Formula; Symmetry; Case; Functional; ΔE_f [eV per atom]
AgAu3Sn2S4Te2; P1; -; DFT (PBEsol); -0.1
ZrSnSe4; Imm2; isolated sheet, 1L; rVV10; -0.7